DFT (PBE) predicts that a slab cut parallel to the (010) plane of Si1 Ti1 (about 9 Å thick, with Al for the outermost Si) has a density of states N(E) averaged over approximately EF ± 0.2 eV of 0.821 states/eV per atom.
PBE+D2 gives the (111) surface of Ni3Ga (Pm-3m) (8.1 Å film) a density of states N(E) averaged over approximately EF ± 0.2 eV of 1.003 states/eV per atom, a spin polarization near the Fermi level of -38.93 % and a highest spin moment of any atom of 0.300 μ_B.
DFT (PBE) gives the (110) surface of HfTa2C3 (I4/mmm) (4.5 Å film) a density of states N(E) averaged over approximately EF ± 0.2 eV of 0.352 states/eV per atom.
DFT (PBE) predicts that the (001) surface of Pd (Fm-3m) (15.5 Å film) has a density of states N(E) averaged over approximately EF ± 0.2 eV of 2.161 states/eV per atom.